Calculated properties

compound, symmetry, functional, result
AgCdGaTe3, #8, r2SCAN+rVV10, "per-atom electron population of the occupied Ga(4p) states 1.9; per-atom electron population of the occupied Te(5s) states 1.8; tellurium 5s band centre (filled states only, valence band top at zero) -11.54 eV; per-atom electron population of the occupied Te(5p) states 4.6; tellurium 5p band centre (filled states only, valence band top at zero) -2.85 eV"
Hf3Ni2PdAl3, #189, r2SCAN, per-atom electron population of the occupied Hf(5d) states 3.1; centroid of the occupied Hf 5d PDOS (EF = 0) -2.54 eV; per-atom electron population of the occupied Ni(3d) states 8.8; centroid of the occupied Ni 3d PDOS (EF = 0) -2.44 eV; per-atom electron population of the occupied Pd(4d) states 9.2; centroid of the occupied Pd 4d PDOS (EF = 0) -4.57 eV
Tl2YbP2S7, C2/m, r2SCAN+rVV10, "per-atom electron population of the occupied Tl(6s) states 1.9; thallium 6s band centre (filled states only, valence band top at zero) -3.68 eV; per-atom electron population of the occupied Tl(6p) states 0.8; per-atom electron population of the occupied Yb(5d) states 1.9; per-atom electron population of the occupied Yb(4f) states 13.3; ytterbium 4f band centre (filled states only, valence band top at zero) -1.52 eV"
LaNiCu2Ga, #44, r2SCAN, per-atom electron population of the occupied La(5d) states 2.3; centroid of the occupied La 5d PDOS (EF = 0) -2.50 eV; per-atom electron population of the occupied La(4f) states 0.2; centroid of the occupied La 4f PDOS (EF = 0) -1.74 eV; per-atom electron population of the occupied Ni(3d) states 8.9; centroid of the occupied Ni 3d PDOS (EF = 0) -1.73 eV
Hf4GaC2, #63, r2SCAN, per-atom electron population of the occupied Hf(5d) states 2.9; centroid of the occupied Hf 5d PDOS (EF = 0) -2.67 eV; per-atom electron population of the occupied Ga(4s) states 1.1; centroid of the occupied Ga 4s PDOS (EF = 0) -6.84 eV; per-atom electron population of the occupied Ga(4p) states 2.5; centroid of the occupied Ga 4p PDOS (EF = 0) -2.32 eV
CaAgTl, #187, r2SCAN, per-atom electron population of the occupied Ag(4d) states 9.9; centroid of the occupied Ag 4d PDOS (EF = 0) -4.76 eV; per-atom electron population of the occupied Tl(6s) states 1.6; centroid of the occupied Tl 6s PDOS (EF = 0) -6.71 eV; per-atom electron population of the occupied Tl(6p) states 2.9; centroid of the occupied Tl 6p PDOS (EF = 0) -1.68 eV
rubidium manganese bromide, #185, r2SCAN+U+rVV10, "per-atom electron population of the occupied Rb(4p) states 6.0; rubidium 4p band centre (filled states only, valence band top at zero) -9.84 eV; per-atom electron population of the occupied Mn(3d) states 5.2; manganese 3d band centre (filled states only, valence band top at zero) -3.16 eV; per-atom electron population of the occupied Br(4p) states 5.6; bromine 4p band centre (filled states only, valence band top at zero) -1.90 eV"
CdZrF6, Fm-3m, r2SCAN, "per-atom electron population of the occupied Cd(4d) states 9.9; cadmium 4d band centre (filled states only, valence band top at zero) -3.93 eV; per-atom electron population of the occupied Zr(4d) states 1.5; zirconium 4d band centre (filled states only, valence band top at zero) -2.25 eV; per-atom electron population of the occupied F(2p) states 5.6; fluorine 2p band centre (filled states only, valence band top at zero) -1.33 eV"